First-principles data

* rhombohedral ordered Ba0.5Sr0.5TiO3 (space group R3m): SevenNet-l3i5 (machine-learned potential) (remark: doubtful: the cell and its end members may not have kept one structure) energy of mixing ΔE_mix (reference states: BaTiO3 and SrTiO3, both in space group R3m) 8.329 meV per atom